ZnAu4 (#12) | r²SCAN | formation energy from the elements -0.10 eV atom⁻¹